Computed values

## a-InGaZnO (In:Ga:Zn = 2:3:1), In atom (bonded to 5 O at 2.03 to 2.38 Å), defect-free, quenched sample 4
LAK on r2SCAN geometries results
remark: such values missed their lab check, which had only other elements; a learned potential made the glass
¹¹⁵In nuclear quadrupole coupling constant (C_Q): -301 MHz

## a-InGaZnO (In:Ga:Zn = 4:1:1), In atom (bonded to 5 O; 3.56 Å from the defect) at an O vacancy (charge +2; the missing O was bonded to 4 In; nearest metals In at 2.2 Å, In at 2.4 Å, In at 2.5 Å, In at 2.7 Å and In at 3.6 Å)
LAK on r2SCAN geometries results
remark: such values missed their lab check, which had only other elements; a learned potential made the glass
¹¹⁵In nuclear quadrupole coupling constant (C_Q): 144 MHz

## a-InZnO (In:Zn = 2:1), In atom (bonded to 5 O; 2.97 Å from the defect) at interstitial H (charge -1; as a hydroxyl; nearest metals Zn at 2.4 Å, Zn at 2.7 Å, Zn at 2.7 Å, In at 2.8 Å and In at 2.9 Å)
HSE06 on r2SCAN geometries results
remark: such values missed their lab check, which had only other elements; a learned potential made the glass; it may ionize in a larger cell; metals trap two of the electrons, and in HSE06 such forms are almost never as stable as charge +1; includes a lasting rearrangement of the glass
¹¹⁵In nuclear quadrupole coupling constant (C_Q): -66 MHz

## a-InGaZnO (In:Ga:Zn = 3:2:1), In atom (bonded to 6 O; 3.70 Å from the defect) at an O vacancy (charge 0; the missing O was bonded to 1 In, 1 Ga and 1 Zn; nearest metals In at 1.8 Å, Ga at 2.5 Å, Zn at 2.6 Å, Zn at 2.7 Å and In at 3.3 Å)
LAK on r2SCAN geometries results
remark: such values missed their lab check, which had only other elements; a learned potential made the glass; it may ionize in a larger cell
¹¹⁵In nuclear quadrupole coupling constant (C_Q): -61 MHz

## amorphous In2O3 (a-In2O3), In atom (bonded to 5 O; 2.76 Å from the defect) at interstitial H (charge -1; as H on metal; nearest metals In at 1.9 Å, In at 2.8 Å, In at 2.8 Å, In at 3.1 Å and In at 3.5 Å)
HSE06 on r2SCAN geometries results
remark: such values missed their lab check, which had only other elements; a learned potential made the glass; usually not the lowest form at this charge
¹¹⁵In nuclear quadrupole coupling constant (C_Q): 275 MHz

## a-InGaZnO (In:Ga:Zn = 3:1:1), In atom (with a share of the trapped electrons; neighbours O at 2.08, 2.14, 2.23 and 2.28 Å; nearest metal In at 2.76 Å; 2.11 Å from the defect) at an O vacancy with one H 3.6 Å away (charge -1; as H on metal; the missing O was bonded to 2 In and 1 Zn; the metals nearest to the vacant site are In at 1.6 Å, In at 2.1 Å, In at 2.2 Å, Zn at 2.6 Å and Zn at 3.1 Å)
HSE06 on r2SCAN geometries results
remark: such values missed their lab check, which had only other elements; a learned potential made the glass; it may ionize in a larger cell; metals trap two of the electrons, and in HSE06 such forms are almost never as stable as charge +1
¹¹⁵In nuclear quadrupole coupling constant (C_Q): -260 MHz
ηQ: 0.06

## a-InGaO (In:Ga = 3:1), In atom (with a share of the trapped electrons; neighbours O at 2.03, 2.15, 2.21, 2.34 and 2.48 Å; nearest metal In at 2.91 Å; 2.78 Å from the defect) at interstitial H (charge -1; as a hydroxyl; nearest metals In at 2.4 Å, In at 2.6 Å, In at 2.8 Å, In at 2.8 Å and In at 3.5 Å)
HSE06 on r2SCAN geometries results
remark: such values missed their lab check, which had only other elements; a learned potential made the glass; it may ionize in a larger cell; metals trap two of the electrons, and in HSE06 such forms are almost never as stable as charge +1; includes a lasting rearrangement of the glass
¹¹⁵In nuclear quadrupole coupling constant (C_Q): -209 MHz
ηQ: 0.10

## a-InGaZnO (In:Ga:Zn = 2:1:2), In atom (bonded to 6 O at 2.10 to 2.27 Å), defect-free, quenched sample 5
r2SCAN with semicore states results
remark: such values missed their lab check, which had only other elements; a learned potential made the glass
¹¹⁵In nuclear quadrupole coupling constant (C_Q): 184 MHz

## a-InGaZnO (In:Ga:Zn = 2:1:3), In atom (bonded to 4 O; to 6 O without the defect; 2.64 Å from the defect) at an O vacancy (charge +2; the missing O was bonded to 3 In and 1 Zn; nearest metals Zn at 2.1 Å, In at 2.2 Å, In at 2.4 Å, In at 2.6 Å and In at 3.5 Å)
HSE06 on r2SCAN geometries results
remark: such values missed their lab check, which had only other elements; a learned potential made the glass; includes a lasting rearrangement of the glass
¹¹⁵In nuclear quadrupole coupling constant (C_Q): -138 MHz

## a-InZnO (In:Zn = 5:1), In atom (bonded to 5 O at 2.07 to 2.22 Å), defect-free, quenched sample 4
LAK on r2SCAN geometries results
remark: such values missed their lab check, which had only other elements; a learned potential made the glass; the sign means little, as η is near 1
¹¹⁵In nuclear quadrupole coupling constant (C_Q): 202 MHz

## amorphous In-Zn oxide (In:Zn = 1:1), In atom (bonded to 5 O at 2.09 to 2.32 Å), defect-free, quenched sample 5
r2SCAN with semicore states results
remark: such values missed their lab check, which had only other elements; a learned potential made the glass
¹¹⁵In nuclear quadrupole coupling constant (C_Q): -222 MHz

## a-InGaZnO (In:Ga:Zn = 10:1:1), In atom (bonded to 5 O at 2.01 to 2.33 Å), defect-free, quenched sample 6
LAK on r2SCAN geometries results
remark: such values missed their lab check, which had only other elements; a learned potential made the glass
¹¹⁵In nuclear quadrupole coupling constant (C_Q): -436 MHz

## a-InGaZnO4 at a low density of 4.75 g/cm³, In atom (bonded to 5 O; 3.67 Å from the defect) at an O vacancy with one H 4.1 Å away (charge +1; as H on metal; the missing O was bonded to 2 Ga and 1 Zn; the metals nearest to the vacant site are Zn at 2.0 Å, Ga at 2.5 Å, Ga at 3.3 Å, In at 3.6 Å and In at 3.7 Å)
HSE06 on r2SCAN geometries results
remark: such values missed their lab check, which had only other elements; a learned potential made the glass; includes a lasting rearrangement of the glass
¹¹⁵In nuclear quadrupole coupling constant (C_Q): 327 MHz

## a-InGaO (In:Ga = 1:2), In atom (bonded to 5 O and 1 H; to 6 O without the defect; 1.92 Å from the defect) at an O vacancy holding two H (charge 0; as two H on metals; the missing O was bonded to 1 In and 2 Ga; nearest metals Ga at 2.0 Å, Ga at 2.2 Å, In at 2.3 Å, Ga at 2.8 Å and Ga at 3.5 Å)
HSE06 on r2SCAN geometries results
remark: such values missed their lab check, which had only other elements; a learned potential made the glass; the sign means little, as η is near 1
¹¹⁵In nuclear quadrupole coupling constant (C_Q): -189 MHz

## a-InZnO (In:Zn = 1:5), In atom (bonded to 5 O; 2.50 Å from the defect) at interstitial H (charge +1; as a hydroxyl; nearest metals In at 2.5 Å, Zn at 2.5 Å, Zn at 2.6 Å, Zn at 2.8 Å and Zn at 2.8 Å)
r2SCAN results
remark: such values missed their lab check, which had only other elements; a learned potential made the glass; includes a lasting rearrangement of the glass
¹¹⁵In nuclear quadrupole coupling constant (C_Q): 237 MHz
ηQ: 0.55

## a-InZnO (In:Zn = 1:3), In atom (bonded to 6 O; 3.52 Å from the defect) at an O vacancy (charge 0; the missing O was bonded to 2 In and 1 Zn; nearest metals Zn at 1.2 Å, In at 1.9 Å, In at 2.1 Å, Zn at 3.2 Å and Zn at 3.4 Å)
r2SCAN results
remark: such values missed their lab check, which had only other elements; a learned potential made the glass; the sign means little, as η is near 1
¹¹⁵In nuclear quadrupole coupling constant (C_Q): 77 MHz
ηQ: 0.92

## a-InZnO (In:Zn = 1:2), In atom (bonded to 6 O; 2.65 Å from the defect) at interstitial H (charge +1; as a hydroxyl; nearest metals Zn at 2.3 Å, Zn at 2.5 Å, In at 2.7 Å, In at 2.7 Å and In at 2.7 Å)
HSE06 on r2SCAN geometries results
remark: such values missed their lab check, which had only other elements; a learned potential made the glass
¹¹⁵In nuclear quadrupole coupling constant (C_Q): -218 MHz

## a-InGaO (In:Ga = 1:1), In atom (bonded to 6 O; to 5 O without the defect; 3.83 Å from the defect) at an O vacancy holding two H (charge 0; as two H on metals; the missing O was bonded to 2 In and 2 Ga; nearest metals Ga at 2.2 Å, Ga at 2.2 Å, In at 2.3 Å, In at 2.8 Å and In at 3.4 Å)
r2SCAN results
remark: such values missed their lab check, which had only other elements; a learned potential made the glass
¹¹⁵In nuclear quadrupole coupling constant (C_Q): -390 MHz
ηQ: 0.50

## a-InGaZnO (In:Ga:Zn = 4:2:3), In atom (with a share of the trapped electrons; neighbours O at 2.11, 2.12, 2.17 and 2.20 Å; nearest metal Zn at 2.60 Å; 2.17 Å from the defect) at an O vacancy with one H 3.7 Å away (charge -1; as H on metal; the missing O was bonded to 1 In, 1 Ga and 2 Zn; the metals nearest to the vacant site are Zn at 1.6 Å, In at 2.0 Å, In at 2.2 Å, Zn at 2.3 Å and Ga at 3.0 Å)
r2SCAN results
remark: such values missed their lab check, which had only other elements; a learned potential made the glass; it may ionize in a larger cell; metals trap two of the electrons, and in HSE06 such forms are almost never as stable as charge +1
¹¹⁵In nuclear quadrupole coupling constant (C_Q): -187 MHz
ηQ: 0.26

## a-InGaO (In:Ga = 1:5), In atom (bonded to 5 O; 2.50 Å from the defect) at an O vacancy (charge +2; the missing O was bonded to 2 In and 2 Ga; nearest metals Ga at 1.7 Å, Ga at 2.2 Å, In at 2.5 Å, In at 2.9 Å and Ga at 3.1 Å)
r2SCAN results
remark: such values missed their lab check, which had only other elements; a learned potential made the glass; includes a lasting rearrangement of the glass
¹¹⁵In nuclear quadrupole coupling constant (C_Q): 177 MHz
ηQ: 0.31

## a-InGaZnO (In:Ga:Zn = 5:1:6), In atom (bonded to 6 O; 3.74 Å from the defect) at an O vacancy (charge +2; the missing O was bonded to 1 In and 3 Zn; nearest metals Zn at 2.2 Å, In at 2.3 Å, Zn at 2.3 Å, Zn at 2.9 Å and Zn at 3.7 Å)
HSE06 on r2SCAN geometries results
remark: such values missed their lab check, which had only other elements; a learned potential made the glass; includes a lasting rearrangement of the glass; the sign means little, as η is near 1
¹¹⁵In nuclear quadrupole coupling constant (C_Q): 156 MHz

## a-InGaZnO (In:Ga:Zn = 1:2:1), In atom (bonded to 5 O; 3.78 Å from the defect) at interstitial H (charge +1; as a hydroxyl; nearest metals Zn at 2.4 Å, Ga at 2.5 Å, In at 2.7 Å, Zn at 2.8 Å and Zn at 2.9 Å)
r2SCAN results
remark: such values missed their lab check, which had only other elements; a learned potential made the glass
¹¹⁵In nuclear quadrupole coupling constant (C_Q): 297 MHz
ηQ: 0.62

## a-InGaO (In:Ga = 2:1), In atom (bonded to 5 O and 1 H; to 6 O without the defect; 2.12 Å from the defect) at an O vacancy holding one H (charge +1; as H on metal; the missing O was bonded to 2 In and 2 Ga; nearest metals In at 1.9 Å, Ga at 2.0 Å, In at 2.1 Å, Ga at 2.9 Å and Ga at 3.6 Å)
r2SCAN results
remark: such values missed their lab check, which had only other elements; a learned potential made the glass; includes a lasting rearrangement of the glass
¹¹⁵In nuclear quadrupole coupling constant (C_Q): 280 MHz
ηQ: 0.46

## a-InGaZnO (In:Ga:Zn = 1:4:1), In atom (bonded to 6 O; to 5 O without the defect; 2.82 Å from the defect) at interstitial H (charge -1; as a hydroxyl; nearest metals Ga at 2.4 Å, Zn at 2.4 Å, Ga at 2.5 Å, Ga at 2.5 Å and In at 2.8 Å)
HSE06 on r2SCAN geometries results
remark: such values missed their lab check, which had only other elements; a learned potential made the glass; metals trap two of the electrons, and in HSE06 such forms are almost never as stable as charge +1
¹¹⁵In nuclear quadrupole coupling constant (C_Q): -140 MHz